Calculated properties

Al4SnSiSe2 in I-4; WC; E_f -0.25 eV/atom
Hf3VTe8 in R-3m, free-standing 2D crystal, layer count 1; r²SCAN+D3(BJ) (remark: doubtful); E_f -0.73 eV/atom
Co2Ge3 in C2/c; MACE-MPA-0 (machine-learned potential); E_f -0.14 eV/atom
TiIrZnGa in F-43m; GGA-PBEsol; E_f -0.52 eV/atom
Zr5Te4 in I4/m; PET-OMat-S (machine-learned potential); E_f -0.86 eV/atom
MnFe3PtPd in Pmm2; HSE (remark: doubtful: it includes the strain energy of another functional's geometry); E_f -0.29 eV/atom
Sc4Y4As4BiSb3 in R3m; GGA-PBEsol; E_f -1.24 eV/atom
Mg4Cu2Zn in R-3m; LDA (remark: doubtful: it includes the strain energy of another functional's geometry); E_f -0.03 eV/atom
RuBiAs in P21/c; SevenNet-0 (machine-learned potential); E_f -0.22 eV/atom
Sr2P in R-3m; PET-MAD-S 1.6 (machine-learned potential); E_f -1.05 eV/atom
LiZrCu4 in F-43m; r²SCAN; E_f -0.11 eV/atom
Sr3NBi in P63/mmc; MACE-MPA-0+D3(BJ) (machine-learned potential); E_f -0.98 eV/atom
Cu2ZrSSeTe in C2/m; r²SCAN+rVV10 (remark: doubtful: it includes the strain energy of another functional's geometry); E_f -0.85 eV/atom
Ag7AuAlGeSb in Cm; PET-OMAD-S (machine-learned potential); E_f -0.01 eV/atom
TiPdNiAu in I-4m2; GGA-PBEsol; E_f -0.50 eV/atom
NbMoC2 in P-62m; HSE; E_f -0.18 eV/atom